| Formula | Case | Theory | Remark | Mean nearest-neighbor distance of S [Å] | Shortest nearest-neighbor distance of S [Å] | Longest nearest-neighbor distance of S [Å] | Displacement of S from the lattice site [Å] | Mean nearest-neighbor distance of the replaced atom in the undoped host [Å] |
|---|---|---|---|---|---|---|---|---|
| S-substituted GaN (P63mc, N-site dopant fraction 2.78%, dopant concentration 1.2×10²¹ cm⁻³) | periodic array of neutral dopants, at the undoped r2SCAN lattice, site symmetry 3m | r2SCAN | not checked against measurements | 2.245 | 2.239 | 2.264 | 0.03 | 1.948 |